| Crystal | Space group | System | Method | Remark | Formation energy [eV] |
|---|---|---|---|---|---|
| monoclinic SnGe8Si3 | No. 8 | neutral silicon vacancy (next to 3 Ge and 1 Si), 24-atom cell, μi = μi(pure element) | N12 | doubtful: it includes the strain energy of another functional's geometry | 1.6 |
| Y3Pt12Ga | P4/mmm | neutral Pt vacancy (site 4 of 5), 32-atom cell, from the pure elements | optPBE-vdW | doubtful: it includes the strain energy of another functional's geometry | 1.2 |
| AgSn2InTe4 | P2/m | neutral Sn-on-Te antisite (next to 1 Ag, 2 In and 3 Sn), 32-atom cell, from the pure elements | PBEsol | - | 0.7 |
| In6P2As3Sb | P1 | neutral As-on-In antisite (site 6 of 6), 24-atom cell, from the pure elements | HSE06 | doubtful: it includes the strain energy of another functional's geometry | 2.0 |
| trigonal Al2Zr6P | No. 157 | neutral zirconium on the aluminum site, 54-atom cell, μi = μi(pure element) | r²SCAN | - | 1.7 |
| monoclinic Mo3W2S4Se6 | No. 8 | neutral sulfur vacancy (site 1 of 4), 30-atom cell, μi = μi(pure element) | HSE06+D3(BJ) | doubtful: it includes the strain energy of another functional's geometry | 3.9 |
| orthorhombic lead zirconate | No. 74 | neutral native oxygen interstitial, 30-atom cell, μi = μi(pure element) | PBEsol | - | 2.7 |
| orthorhombic RbFrSb3 | No. 69 | neutral rubidium vacancy, 30-atom cell, μi = μi(pure element) | PBEsol | - | 2.0 |
| SrPt2O6 | P-31m | neutral O vacancy, 27-atom cell, from the pure elements | MACE-MPA-0 (machine-learned potential) | - | 2.4 |
| NbAu2Ag | Cm | neutral Au interstitial, 36-atom cell, from the pure elements | r2SCAN+SOC | doubtful: it includes the strain energy of another functional's geometry | 3.5 |
| hexagonal Pd3Mn | No. 194 | neutral palladium vacancy, 24-atom supercell, Mn-rich conditions | PBEsol | - | 1.4 |
| In3AlAs2Sb2 | P1 | neutral Al vacancy, 32-atom cell, from the pure elements | r2SCAN+SOC | doubtful: it includes the strain energy of another functional's geometry | 3.3 |